Computed values

1. bare Ir(111), Cl atom (in ClSi; bonded to Si) of reacted SiH3Cl (split into ClSi (on Ir) and 3 × H (on Ir)), coverage 0.98 per nm²: PBEsol ΔSCF on r2SCAN+rVV10 geometries (remark: not checked against measurements; other products may be lower) core-level Cl 2p3/2 binding-energy shift (relative to Cl bonded to Si in gaseous SiH3Cl, after adding the adsorbate-free surface's work function) -1.07 eV
2. bare Cu(111) surface, Cl atom (bonded to 3 Cu of the surface) of reacted ZnCl2 (split into ClZn (on Cu) and Cl (on Cu)), areal coverage of 1.14 per square nanometer: r2SCAN ΔSCF on r2SCAN+rVV10 geometries (remark: not checked against measurements; other products may be lower) core-level Cl 2p3/2 binding-energy shift (relative to Cl bonded to Zn in gaseous ZnCl2, after adding the adsorbate-free surface's work function) -2.94 eV, initial-state part of the Cl 2p3/2 shift (relative to Cl bonded to Zn in gaseous ZnCl2, after adding the adsorbate-free surface's work function) 0.36 eV, final-state (screening) part of the Cl 2p3/2 shift (relative to Cl bonded to Zn in gaseous ZnCl2, after adding the adsorbate-free surface's work function) -3.30 eV
3. O-precovered Ru(0001) (0.25 ML, hcp sites, 2×2), Cl atom (bonded to Al; one of 2 alike) of intact adsorbed AlCl3, areal coverage of 0.99 per square nanometer: RPBE ΔSCF on r2SCAN+rVV10 geometries (remark: not checked against measurements) core-level Cl 2p3/2 binding-energy shift (relative to Cl bonded to Al in gaseous AlCl3, after adding the adsorbate-free surface's work function) -2.56 eV
4. non-crystalline HfO2 carrying 6.7 OH per nm² of surface, Cl atom (bonded to Si; accepting an H bond from O; one of 3 alike) of intact adsorbed SiCl4, areal coverage of 0.84 per square nanometer: r2SCAN ΔSCF on r2SCAN+rVV10 geometries (remark: not checked against measurements; one small patch, and a learned potential made the glass; at best metastable, as a reacted form is lower) core-level Cl 2p3/2 binding-energy shift (relative to Cl bonded to Si in gaseous SiCl4) -3.79 eV, initial-state part of the Cl 2p3/2 shift (relative to Cl bonded to Si in gaseous SiCl4) -2.42 eV, final-state (screening) part of the Cl 2p3/2 shift (relative to Cl bonded to Si in gaseous SiCl4) -1.37 eV
5. NH2- and H-passivated Si(100)-2×1 (one of each per dimer, NH2 lining one side of the row and H the other), Cl atom (bonded to B; one of 3 alike) of intact adsorbed BCl3, areal coverage of 0.85 per square nanometer: r2SCAN ΔSCF on r2SCAN+rVV10 geometries (remark: not checked against measurements) core-level Cl 2p3/2 binding-energy shift (relative to Cl bonded to B in gaseous BCl3) -3.42 eV, initial-state part of the Cl 2p3/2 shift (relative to Cl bonded to B in gaseous BCl3) -1.55 eV, final-state (screening) part of the Cl 2p3/2 shift (relative to Cl bonded to B in gaseous BCl3) -1.87 eV
6. adsorbate-free (111) surface of CoSi2 with Si/Co/Si as its top three atomic layers, Cl atom (in Cl3Hf; bonded to Hf) of reacted HfCl4 (split into Cl3Hf (on Co and Si) and Cl (on Co and Si)), areal coverage of 0.91 per square nanometer: r2SCAN ΔSCF on r2SCAN+rVV10 geometries (remark: not checked against measurements; other products may be lower) core-level Cl 2p3/2 binding-energy shift (relative to Cl bonded to Hf in gaseous HfCl4, after adding the adsorbate-free surface's work function) -2.59 eV, initial-state part of the Cl 2p3/2 shift (relative to Cl bonded to Hf in gaseous HfCl4, after adding the adsorbate-free surface's work function) -0.43 eV, final-state (screening) part of the Cl 2p3/2 shift (relative to Cl bonded to Hf in gaseous HfCl4, after adding the adsorbate-free surface's work function) -2.16 eV
7. bare Rh(111) surface, Cl atom (in ClSi; bonded to Si) of reacted SiCl2 (split into ClSi (on Rh) and Cl (on Rh)), areal coverage of 1.01 per square nanometer: RPBE ΔSCF on r2SCAN+rVV10 geometries (remark: not checked against measurements; other products may be lower) core-level Cl 2p3/2 binding-energy shift (relative to Cl bonded to Si in gaseous SiCl2, after adding the adsorbate-free surface's work function) -2.06 eV
8. clean NiAl(110), Cl atom (bonded to Al and 2 Ni of the surface) of reacted GeCl4 (split into Cl3Ge (on Al and Ni) and Cl (on Al and Ni)), areal coverage of 1.08 per square nanometer: r2SCAN ΔSCF on r2SCAN+rVV10 geometries (remark: not checked against measurements; other products may be lower) core-level Cl 2p3/2 binding-energy shift (relative to Cl bonded to Ge in gaseous GeCl4, after adding the adsorbate-free surface's work function) -2.81 eV, initial-state part of the Cl 2p3/2 shift (relative to Cl bonded to Ge in gaseous GeCl4, after adding the adsorbate-free surface's work function) 0.22 eV, final-state (screening) part of the Cl 2p3/2 shift (relative to Cl bonded to Ge in gaseous GeCl4, after adding the adsorbate-free surface's work function) -3.03 eV
9. amorphous Si3N4 (NH2: 4.3 nm⁻², NH: 4.3 nm⁻²), Cl atom (bonded to Al; one of 3 alike) of intact adsorbed AlCl3, areal coverage of 0.86 per square nanometer: r2SCAN ΔSCF on r2SCAN+rVV10 geometries (remark: not checked against measurements; one small patch, and a learned potential made the glass; the surface is metastable, as it has a lower form) core-level Cl 2p3/2 binding-energy shift (relative to Cl bonded to Al in gaseous AlCl3) -3.42 eV, initial-state part of the Cl 2p3/2 shift (relative to Cl bonded to Al in gaseous AlCl3) -2.28 eV, final-state (screening) part of the Cl 2p3/2 shift (relative to Cl bonded to Al in gaseous AlCl3) -1.14 eV
10. bare TiN(100), Cl atom (bonded to Ti of the surface; one of 2 alike) of the adsorbed product of the step MoO2Cl* → MoO2* + Cl* (earlier: MoO2Cl2 dissociates at its bond to Cl), coverage 0.86 per nm²: PBEsol ΔSCF on r2SCAN+rVV10 geometries (remark: not checked against measurements; the product may have lower forms) core-level Cl 2p3/2 binding-energy shift (relative to Cl bonded to Mo in gaseous MoO2Cl2, after adding the adsorbate-free surface's work function) -5.76 eV
11. AlN(0001) slab with three F adatoms per four first-layer Al atoms, Cl atom (bonded to Hf; one of 2 alike) of intact adsorbed HfCl4, areal coverage of 1.00 per square nanometer: PBEsol ΔSCF on r2SCAN+rVV10 geometries (remark: not checked against measurements; the slab has an unscreened polarization field; a bond of the surface opens) core-level Cl 2p3/2 binding-energy shift (relative to Cl bonded to Hf in gaseous HfCl4) -1.28 eV
12. half-monolayer (2×1) phase of O in triply coordinated sites on Mo(110), Cl atom (bonded to 3 Mo of the surface) of the adsorbed product of the step HfCl4 → HfCl3* + Cl*, areal coverage of 0.89 per square nanometer: PBEsol ΔSCF on r2SCAN+rVV10 geometries (remark: not checked against measurements; the product may have lower forms) core-level Cl 2p3/2 binding-energy shift (relative to Cl bonded to Hf in gaseous HfCl4, after adding the adsorbate-free surface's work function) -1.92 eV
13. hydroxylated α-Al2O3 (0001) facet with bridge-bonded OH at a surface concentration of 15.3/nm², Cl atom (bonded to Ta; accepting 2 H bonds from O; one of 5 alike) of intact adsorbed TaCl5, areal coverage of 0.73 per square nanometer: PBEsol ΔSCF on r2SCAN+rVV10 geometries (remark: not checked against measurements; a bond of the surface opens) core-level Cl 2p3/2 binding-energy shift (relative to Cl bonded to Ta in gaseous TaCl5, 2.32 Å from its heavy neighbour) -2.31 eV
14. bare Co(0001), Cl atom (in BCl; bonded to B) of reacted BCl3 (split into BCl (on Co) and 2 × Cl (on Co)), coverage 1.19 per nm²: RPBE ΔSCF on r2SCAN+rVV10 geometries (remark: not checked against measurements; other products may be lower) core-level Cl 2p3/2 binding-energy shift (relative to Cl bonded to B in gaseous BCl3, after adding the adsorbate-free surface's work function) -2.91 eV
15. bare, unpassivated NiSi(010) (space group No. 62, Pnma setting, b shortest), Cl atom (bonded to Mo, and to Ni of the surface) of intact adsorbed MoOCl4, areal coverage of 0.89 per square nanometer: PBEsol ΔSCF on r2SCAN+rVV10 geometries (remark: not checked against measurements; the thin slab distorts; the surface is metastable, as it has a lower form; at best metastable, as a reacted form is lower) core-level Cl 2p3/2 binding-energy shift (relative to Cl bonded to Mo in gaseous MoOCl4, after adding the adsorbate-free surface's work function) -2.66 eV
16. clean RuAl(110), Cl atom (bonded to 2 Ru and Al of the surface; one of 3 alike) of reacted GeCl4 (split into ClGe (on Ru) and 3 × Cl (on Al and Ru)), areal coverage of 1.00 per square nanometer: r2SCAN ΔSCF on r2SCAN+rVV10 geometries (remark: not checked against measurements; other products may be lower) core-level Cl 2p3/2 binding-energy shift (relative to Cl bonded to Ge in gaseous GeCl4, after adding the adsorbate-free surface's work function) -2.88 eV, initial-state part of the Cl 2p3/2 shift (relative to Cl bonded to Ge in gaseous GeCl4, after adding the adsorbate-free surface's work function) 0.17 eV, final-state (screening) part of the Cl 2p3/2 shift (relative to Cl bonded to Ge in gaseous GeCl4, after adding the adsorbate-free surface's work function) -3.05 eV